When an O atom (neighbours Ga at 1.85 Å (which has 5 O), Ga at 1.90 Å (5 O), Ga at 1.91 Å (5 O)) in low-density amorphous InGaZnO4 (4.75 g/cm³) (defect-free, quenched sample 5, 1 eV broadening, energy scale calibrated to ZnO's measured peak) is calculated with r2SCAN with a full core hole (remark: such values missed their lab check; a learned potential made the glass), the O K-edge absorption onset at a cross section of 0.25 Mb is 532.94 eV, the E_centroid (O K-edge XAS, 528–548 eV) is 539.10 eV, the O K-edge XAS peak position (1st of 3 peaks) is 534.9 eV, the energy of the 2nd of 3 maxima in the oxygen K-edge X-ray absorption spectrum is 537.0 eV and the oxygen K-edge NEXAFS peak position (3rd peak out of 3) is 546.5 eV.
We ran r2SCAN with half a core hole on an O atom (neighbours Zn at 2.02 Å (which has 4 O), Zn at 2.03 Å (4 O), Zn at 2.11 Å (4 O), In at 2.23 Å (5 O)) in a-In-Zn-O (cation ratio In:Zn = 1:5) (defect-free, quenched sample 3, 1 eV broadening, energy scale calibrated to ZnO's measured peak) (remark: such values missed their lab check; a learned potential made the glass) and found that its O K-edge absorption onset at a cross section of 0.25 Mb is 531.34 eV, its E_centroid (O K-edge XAS, 528–548 eV) is 538.40 eV, its O K-edge XAS peak position (1st of 3 peaks) is 534.3 eV, its energy of the 2nd of 3 maxima in the oxygen K-edge X-ray absorption spectrum is 538.2 eV and its oxygen K-edge NEXAFS peak position (3rd peak out of 3) is 546.1 eV.
When an O atom (neighbours Ga at 1.78 Å (which has 4 O), Zn at 1.91 Å (5 O), Zn at 2.02 Å (5 O)) in a-InGaZnO (In:Ga:Zn = 1:4:1) (defect-free, quenched sample 5, 1 eV broadening, energy scale calibrated to ZnO's measured peak) is calculated with LAK with a full core hole on r2SCAN geometries (remark: such values missed their lab check; a learned potential made the glass), the O K-edge absorption onset at a cross section of 0.25 Mb is 531.96 eV, the E_centroid (O K-edge XAS, 528–548 eV) is 538.73 eV, the O K-edge XAS peak position (1st of 3 peaks) is 534.6 eV, the energy of the 2nd of 3 maxima in the oxygen K-edge X-ray absorption spectrum is 540.8 eV and the oxygen K-edge NEXAFS peak position (3rd peak out of 3) is 547.1 eV.